Calculated properties

| Formula | Space group | Method | E_form [eV per atom] |
|---|---|---|---|
| tetragonal BiPt₂Pr₅ | I4/mcm, no. 140 | GGA-PBEsol | -0.80 |